Calculated properties

r2SCAN-D4//ωB97X-D3(BJ) run on gaseous SbH(iPr)2, name: hydridodiisopropylantimony (remark: not checked against measurements) finished: VIE = 8.07 eV, adiabatic ionisation energy = 7.65 eV
ωB97M-V//ωB97X-D3(BJ) run on gaseous VHEt3, name: triethylhydridovanadium (remark: not checked against measurements) finished: VIE = 7.34 eV, adiabatic ionisation energy to the rearranged cation = 5.55 eV, vertical EA = 1.12 eV, EA (adiabatic) = 1.74 eV, VDE of the anion = 2.10 eV
ωB97M-V//ωB97X-D3(BJ) run on gaseous NiCl2(tmeda), name: dichloro(tetramethylethylenediamine)nickel (remark: not checked against measurements) finished: VIE = 8.83 eV, vertical EA = 0.51 eV, adiabatic electron affinity (rearranged anion) = 1.02 eV, vertical detachment energy of the rearranged anion = 2.18 eV
CCSD(T)//ωB97X-D3(BJ) run on gaseous SeH(NHtBu), name: (tert-butylamido)hydridoselenium (remark: not checked against measurements) finished: VIE = 8.91 eV, EA_ad (anion is a loosely bound fragment complex) = 0.39 eV, VDE (fragmented anion, loosely held together) = 2.62 eV
CCSD(T)//ωB97X-D3(BJ) run on gaseous MoCl3(NCMe), name: (acetonitrile)trichloromolybdenum (remark: not checked against measurements) finished: VIE = 7.83 eV, adiabatic ionisation energy = 7.02 eV, vertical EA = 1.33 eV, vertical detachment energy of the rearranged anion = 3.11 eV
r2SCAN-D4//ωB97X-D3(BJ) run on gaseous Hf(SiCl3)(NMe2)3, name: tris(dimethylamido)(trichlorosilyl)hafnium (remark: not checked against measurements) finished: VIE = 7.60 eV, adiabatic ionisation energy to the rearranged cation = 7.14 eV, EA (adiabatic) = 0.54 eV, VDE of the anion = 1.27 eV
r2SCAN-D4//ωB97X-D3(BJ) run on gaseous MgCpPh, name: (cyclopentadienyl)(phenyl)magnesium (remark: not checked against measurements) finished: VIE = 8.04 eV, adiabatic ionisation energy = 7.51 eV, EA (adiabatic) = 0.22 eV, VDE of the anion = 0.80 eV
B2GP-PLYP-D3(BJ)//ωB97X-D3(BJ) run on gaseous MgCp(NHtBu), name: (tert-butylamido)(cyclopentadienyl)magnesium (remark: not checked against measurements) finished: VIE = 7.41 eV, adiabatic ionisation energy = 7.17 eV
B2GP-PLYP-D3(BJ)//ωB97X-D3(BJ) run on gaseous Hf(OMe)3(OSiMe3), name: trimethoxo(trimethylsiloxo)hafnium (remark: not checked against measurements) finished: VIE = 9.61 eV, adiabatic ionisation energy = 8.76 eV
CCSD(T)//ωB97X-D3(BJ) run on gaseous GeCl3(OMe), name: trichloro(methoxy)germane (remark: not checked against measurements) finished: VIE = 11.30 eV, adiabatic ionisation energy = 10.47 eV, vertical EA = 0.09 eV, EA (adiabatic) = 1.46 eV, VDE of the anion = 3.23 eV
ωB97M-V//ωB97X-D3(BJ) run on gaseous NbO(OH)(OiPr)2, name: hydroxodiisopropoxooxoniobium (remark: not checked against measurements) finished: VIE = 10.07 eV, adiabatic ionisation energy = 9.32 eV, EA (adiabatic) = 0.06 eV, VDE of the anion = 1.16 eV
r2SCAN-D4//ωB97X-D3(BJ) run on gaseous RhF6, name: rhodium hexafluoride (remark: not checked against measurements; this method's vertical and adiabatic electronic energies are in an impossible order, so at least one is poor) finished: VIE = 13.48 eV, adiabatic ionisation potential (AIP) for forming the cation as weakly bound fragments = 14.72 eV
CCSD(T)//ωB97X-D3(BJ) run on gaseous VF5, name: vanadium pentafluoride (remark: not checked against measurements) finished: VIE = 14.93 eV, adiabatic ionisation energy = 12.96 eV
B2GP-PLYP-D3(BJ)//ωB97X-D3(BJ) run on gaseous Si(GeH3)(NMe2)3, name: tris(dimethylamino)(germyl)silane (remark: not checked against measurements) finished: VIE = 7.55 eV, adiabatic ionisation energy = 7.29 eV
B2GP-PLYP-D3(BJ)//ωB97X-D3(BJ) run on gaseous Zr(SiMe3)(OMe)3, name: trimethoxo(trimethylsilyl)zirconium (remark: not checked against measurements) finished: VIE = 7.37 eV, adiabatic ionisation energy = 6.73 eV
ωB97M-V//ωB97X-D3(BJ) run on gaseous Ni(vtms)(CO)3, name: tricarbonyl(vinyltrimethylsilane)nickel (remark: not checked against measurements; the double hybrid and the other functionals disagree) finished: VIE = 7.52 eV, adiabatic ionisation energy = 6.99 eV, adiabatic electron affinity (rearranged anion) = 0.10 eV, vertical detachment energy of the rearranged anion = 1.15 eV
B2GP-PLYP-D3(BJ)//ωB97X-D3(BJ) run on gaseous ZrPh(OMe)3, name: trimethoxo(phenyl)zirconium (remark: not checked against measurements) finished: VIE = 8.55 eV, adiabatic ionisation energy to the rearranged cation = 7.59 eV
PBE0-D3(BJ)//ωB97X-D3(BJ) run on gaseous Te(NEt2)(OH), name: (diethylamido)(hydroxo)tellurium (remark: not checked against measurements) finished: VIE = 7.91 eV, EA (adiabatic) = 0.71 eV, VDE of the anion = 2.08 eV
CCSD(T)//ωB97X-D3(BJ) run on gaseous TaF4(NCO), name: tetrafluoro(isocyanato)tantalum (remark: not checked against measurements) finished: VIE = 12.31 eV, adiabatic ionisation energy = 10.91 eV, vertical EA = 0.91 eV, EA (adiabatic) = 1.49 eV, VDE of the anion = 2.66 eV
r2SCAN-D4//ωB97X-D3(BJ) run on gaseous CoCl2(NMe3), name: dichloro(trimethylamine)cobalt (remark: not checked against measurements; this method's vertical and adiabatic electronic energies are in an impossible order, so at least one is poor) finished: VIE = 8.45 eV
B2GP-PLYP-D3(BJ)//ωB97X-D3(BJ) run on gaseous BMe2(acac), name: (acetylacetonato)dimethylborane (remark: not checked against measurements) finished: VIE = 8.74 eV, adiabatic ionisation energy = 7.97 eV, vertical EA = 0.11 eV, EA (adiabatic) = 0.48 eV, VDE of the anion = 0.73 eV
ωB97M-V//ωB97X-D3(BJ) run on gaseous CoCp(vtms), name: (cyclopentadienyl)(vinyltrimethylsilane)cobalt (remark: not checked against measurements) finished: VIE = 7.16 eV, EA (adiabatic) = 0.82 eV, VDE of the anion = 0.94 eV
r2SCAN-D4//ωB97X-D3(BJ) run on gaseous NbPhCl4, name: tetrachloro(phenyl)niobium (remark: not checked against measurements) finished: VIE = 8.99 eV, adiabatic ionisation energy = 8.45 eV, vertical EA = 2.28 eV, EA (adiabatic) = 2.66 eV, VDE of the anion = 2.80 eV
PBE0-D3(BJ)//ωB97X-D3(BJ) run on gaseous InCl2(iPr-amd), name: dichloro(N,N'-diisopropylacetamidinato)indium (remark: not checked against measurements) finished: VIE = 8.07 eV, adiabatic ionisation energy = 7.72 eV, EA (adiabatic) = 1.06 eV, VDE of the anion = 2.35 eV